Calculated properties

[r²SCAN+rVV10] NaF(100)/Zr3GeO8(001): work of separation = 0.518 J/m2, smallest cross-interface atomic separation = 2.14 angstrom, dipole-induced potential shift at the interface = -1.89 eV
[DFT-r2SCAN] Hf3Rh2In3 in P-62m: average volume per atom = 19.6 Å³ per atom